Simulation summary

Compound; Symmetry; Method; Result
In2 S1 Te2; No. 8; PET-OMAD-S+D3(BJ) (machine-learned potential); mean atomic volume 29.6 Å³ per atom
Cs1 Li2 P1; No. 166; DFT-r2SCAN; "ρ_calc 2.898 g cm⁻³; mean nearest-neighbour distance 2.714 Å; length of lattice vector a 4.354 Å; c 18.61 Å; average Cs-site bond length (14 nearest neighbors) 3.830 Å"
In4 P3 Sb1; No. 215; PET-OMAD-S (machine-learned potential); "directionally averaged lattice thermal conductivity κL at 300 K 16.80 W m⁻¹ K⁻¹; average lattice thermal conductivity of the isotopically pure crystal at 300 K 16.87 W m⁻¹ K⁻¹"
Ca2 F2 O1 Se2 Zn2; No. 139; DFT (LDA); conduction-band effective mass 0.35 m_0